Simulation summary

* C10H6N2O6Re2 (space group P2_1/m, No. 11): r2SCAN+rVV10 density-of-states mass of conduction electrons 13 m0, conduction-band effective DOS at 300 K 1.2e+21 per cm³, energy distance from the lowest conduction band to the next 0.00 eV, mh* 18 m0, m*_DOS,h 17 m0, 300 K effective density of valence-band states NV 1.8e+21 per cm³
* BaY2Te4 (space group Cmcm, No. 63): r2SCAN+rVV10 density-of-states mass of conduction electrons 0.51 m0, conduction-band effective DOS at 300 K 9e+18 per cm³, energy distance from the lowest conduction band to the next 0.13 eV, mh* 0.69 m0, m*_DOS,h 0.82 m0, 300 K effective density of valence-band states NV 1.9e+19 per cm³
* TlCeNiSe3 (space group P2_1/m, No. 11): r2SCAN+rVV10 number of electrons in occupied 6s states per Tl atom 1.9, DOS-weighted average of E − EF over occupied Tl 6s states -4.77 eV, number of electrons in occupied 6p states per Tl atom 0.9, number of electrons in occupied 5d states per Ce atom 2.0, number of electrons in occupied 4f states per Ce atom 1.1, DOS-weighted average of E − EF over occupied Ce 4f states -0.62 eV
* Pt2Au3 (space group R-3m, No. 166): DFT (r2SCAN) PDOS(EF) of platinum 5d orbitals per eV per atom of Pt 1.25, PDOS(EF) of gold 5d orbitals per eV per atom of Au 0.11
* C4H10N2S (space group P2_1/c, No. 14): r2SCAN+rVV10 electron effective mass along a direction 2° from [001] 2.6 m0, electron effective mass at 2° from the normal to the bc plane 7.8 m0, me* along b 18 m0
* Ca2LaInTe4 (space group P2/m, No. 10): r2SCAN+rVV10 volume per atom 33.9 Å³ per atom
* HfZrTiNi3PdAs4 (space group Pm): DFT (r2SCAN) average Bader volume per Hf atom 13.3 Å3, average Bader volume per Zr atom 13.4 Å3, average Bader volume per Ti atom 10.4 Å3, average Bader volume per Ni atom 12.8 Å3, average Bader volume per Pd atom 18.6 Å3, average Bader volume per As atom 20.5 Å3
* Co2Rh5Pt5 (space group C2/m): DFT (r2SCAN) N(EF) with SOC 1.09 per eV per atom, cohesive energy Ec including the spin-orbit interaction 5.16 eV per atom